Formula  Case  Functional  Remark  log10 of the equilibrium fractional coverage of the molecular (non-dissociated) precursor state at 250 °C, ignoring its reactions
amorphous SiO2 with 4.1 OH per nm²  W(CO)6 adsorbed on a full inhibitor layer of (dimethylamino)trimethylsilane (bound by SiMe3(NMe2) + H* → SiC3H9* + C2H7N; 2.8 per nm²), less one molecule per cell,, 1.45 nm² cell, gas at 10 Pa  transition-state theory on HSE06-D3(BJ)//r2SCAN+rVV10  not checked against measurements; one patch of a glass that a learned potential made; the slab has a lower form; with estimated vibrations  -6.7